We ran SevenNet-l3i5 (machine-learned potential) on In4Br3Cl in Cm and found that its shear modulus (Hill average) is 3.41 GPa, its Young's modulus (Hill average) is 8.81 GPa, its highest zone-centre vibration of the computed cell is 115.3 cm⁻¹, its energy of mixing from InCl and InBr in the Cmcm structure is 1.063 meV/atom, its Poisson's ratio (Hill average) is 0.293 and its longitudinal speed of sound in a polycrystal is 1.608 km/s.
When AgScSiSe4 in I-4 is calculated with HSE, the volume is 26.4 Å³/atom.